Simulation summary

We ran HSE on H in an interstitial position (H_i) in wurtzite-stannite Cu2HgGeS4 (remark: further charges may be stable) and found that its transition level ε(+1/-1) measured from the VBM is 1.09 eV and its transition level ε(+1/-1) measured down from the CBM is 0.10 eV.